At the r2SCAN molecular dynamics level, a struck Al lattice atom in aluminum arsenide (F$\bar{4}$3m, cubic) (E$_{recoil}$ = 10.9 eV, single run, T = 0 K, N = 144 atoms, CN = 4 (As), PKA direction [0.27 -0.77 1], 48° off the PKA→As bond vector, impact parameter b = 1.0 Å to Al 3.9 Å ahead) shows a distance between the recoiling atom and its original site 3.84 fs into the recoil of 0.34 Å, a distance between the recoiling atom and its original site 5.14 fs into the recoil of 0.45 Å, a distance between the recoiling atom and its original site 7.82 fs into the recoil of 0.67 Å, a distance between the recoiling atom and its original site 10.64 fs into the recoil of 0.89 Å, a distance between the recoiling atom and its original site 16.74 fs into the recoil of 1.33 Å and a distance between the recoiling atom and its original site 24.86 fs into the recoil of 1.86 Å.
At the r2SCAN molecular dynamics level, a struck Ga lattice atom in gallium phosphide (F$\bar{4}$3m, cubic) (one simulation of a primary knock-on atom with 4 bonds to phosphorus, 0 K cell of 144 atoms, launched with 14.3 eV roughly 3° off [111] and 3° from head-on toward a bonded neighbor, launch line passing 0.1 Å from the phosphorus atom 2.4 Å ahead) shows a distance between the recoiling atom and its original site 6.63 fs into the recoil of 0.41 Å, a distance between the recoiling atom and its original site 8.52 fs into the recoil of 0.52 Å, a distance between the recoiling atom and its original site 12.66 fs into the recoil of 0.74 Å, a distance between the recoiling atom and its original site 17.6 fs into the recoil of 0.92 Å, a distance between the recoiling atom and its original site 25.84 fs into the recoil of 1.11 Å and a distance between the recoiling atom and its original site 38.61 fs into the recoil of 1.28 Å.
According to r2SCAN molecular dynamics, a struck Al lattice atom in aluminum antimonide (F$\bar{4}$3m, cubic) (one simulation of a primary knock-on atom with 4 bonds to antimony, 0 K cell of 144 atoms, launched with 24.8 eV roughly 3° off [$\bar{1}$$\bar{1}$$\bar{1}$] and 68° from head-on toward a bonded neighbor, launch line passing 2.3 Å from the antimony atom 4.6 Å ahead) has a distance between the recoiling atom and its original site 35.62 fs into the recoil of 4.38 Å, a distance between the recoiling atom and its original site 54.31 fs into the recoil of 6.37 Å, a distance between the recoiling atom and its original site 80.8 fs into the recoil of 5.10 Å, a distance between the recoiling atom and its original site 120.89 fs into the recoil of 2.17 Å, a distance between the recoiling atom and its original site 179.8 fs into the recoil of 0.36 Å and a distance between the recoiling atom and its original site 271 fs into the recoil of 3.59 Å.
At the r2SCAN molecular dynamics level, a struck In lattice atom in ordered In$_{0.5}$Ga$_{0.5}$As (CuAu-type ordered zincblende, As_4 first-neighbour shell, 144 atoms, T = 0 K, direction about 3° from [$\bar{1}$$\bar{1}$$\bar{1}$] and 67° to the closest bond, passing 2.1 Å from the As atom 4.3 Å ahead, one MD run with a 9.09 eV recoil) (remark: may be off, as a trajectory didn't conserve energy well) shows a distance between the recoiling atom and its original site 8.04 fs into the recoil of 0.31 Å, a distance between the recoiling atom and its original site 10.99 fs into the recoil of 0.42 Å, a distance between the recoiling atom and its original site 16.99 fs into the recoil of 0.65 Å, a distance between the recoiling atom and its original site 23.17 fs into the recoil of 0.87 Å, a distance between the recoiling atom and its original site 32.79 fs into the recoil of 1.21 Å and a distance between the recoiling atom and its original site 49.94 fs into the recoil of 1.76 Å.
According to r2SCAN molecular dynamics, a recoiling In atom in InP (F-43m) (bonded to 4 P, 144-atom cell at 0 K, kicked about 3° off [111], 3° from pointing at a bonded neighbour, on a line that passes 0.1 Å from the P atom 2.5 Å ahead, one trajectory after a recoil of 11.9 eV) has a distance between the recoiling atom and its original site 7.73 fs into the recoil of 0.34 Å, a distance between the recoiling atom and its original site 10.33 fs into the recoil of 0.45 Å, a distance between the recoiling atom and its original site 15.84 fs into the recoil of 0.67 Å, a distance between the recoiling atom and its original site 22.27 fs into the recoil of 0.89 Å, a distance between the recoiling atom and its original site 32.81 fs into the recoil of 1.14 Å and a distance between the recoiling atom and its original site 50.43 fs into the recoil of 1.46 Å.
According to r2SCAN molecular dynamics, a recoiling Sb atom in GaSb (F-43m) (bonded to 4 Ga, 144-atom cell at 0 K, kicked along [-0.08 -1 -0.75], 33° from pointing at a bonded neighbour, on a line that passes 0.7 Å from the Sb atom 4.3 Å ahead, one trajectory after a recoil of 17.2 eV) has a distance between the recoiling atom and its original site 75.79 fs into the recoil of 2.61 Å, a distance between the recoiling atom and its original site 113.71 fs into the recoil of 3.01 Å, a distance between the recoiling atom and its original site 173.84 fs into the recoil of 3.14 Å, a distance between the recoiling atom and its original site 256.34 fs into the recoil of 3.22 Å, a distance between the recoiling atom and its original site 383.84 fs into the recoil of 3.21 Å and a distance between the recoiling atom and its original site 578.84 fs into the recoil of 2.10 Å.
According to r2SCAN molecular dynamics, a struck Hf lattice atom in hafnium oxide (monoclinic baddeleyite, a < b < c, β = 99°, bonded to 7 O, 192-atom supercell at 0 K, recoil along [0.39 -0.19 -1], 57° from pointing at a bonded neighbour, impact parameter 1.2 Å to the O atom 3.5 Å ahead, single trajectory at 42.8 eV recoil energy) (remark: may be off, as a trajectory didn't conserve energy well) has a distance between the recoiling atom and its original site 92.59 fs into the recoil of 3.72 Å, a distance between the recoiling atom and its original site 138.32 fs into the recoil of 3.88 Å, a distance between the recoiling atom and its original site 208.14 fs into the recoil of 3.98 Å, a distance between the recoiling atom and its original site 309.01 fs into the recoil of 3.79 Å, a distance between the recoiling atom and its original site 462.7 fs into the recoil of 3.17 Å and a distance between the recoiling atom and its original site 695.07 fs into the recoil of 0.95 Å.
According to r2SCAN molecular dynamics, a struck W lattice atom in tungsten diselenide (2H stacking, PKA with 6 bonded Se, 150-atom cell, 0 K, lattice from r2SCAN+rVV10, launched along [-1 0.52 0.48 0.11] (36° from a bonded neighbour), path 0.9 Å from the W atom 3.2 Å in front, one trajectory with 51.4 eV recoil energy) has a distance between the recoiling atom and its original site 93.1 fs into the recoil of 2.87 Å, a distance between the recoiling atom and its original site 145.42 fs into the recoil of 3.52 Å, a distance between the recoiling atom and its original site 210.86 fs into the recoil of 3.87 Å, a distance between the recoiling atom and its original site 317.23 fs into the recoil of 4.08 Å, a distance between the recoiling atom and its original site 469.17 fs into the recoil of 3.40 Å and a distance between the recoiling atom and its original site 703.79 fs into the recoil of 1.98 Å.
According to r2SCAN molecular dynamics, a struck Te lattice atom in antimony telluride (tetradymite, CN = 3 (Sb), 140-atom cell, T = 0 K, r2SCAN+rVV10 cell parameters, knock-on direction ≈3° off [000$\bar{1}$] and 121° off the line to a bonded neighbour, straight path missing the Sb atom 4.8 Å ahead by 2.2 Å, E$_{PKA}$ = 10.9 eV, single trajectory) has a distance between the recoiling atom and its original site 78.57 fs into the recoil of 2.65 Å, a distance between the recoiling atom and its original site 121.07 fs into the recoil of 3.53 Å, a distance between the recoiling atom and its original site 179.05 fs into the recoil of 4.20 Å, a distance between the recoiling atom and its original site 261.55 fs into the recoil of 4.37 Å, a distance between the recoiling atom and its original site 396.55 fs into the recoil of 4.46 Å and a distance between the recoiling atom and its original site 591.55 fs into the recoil of 4.89 Å.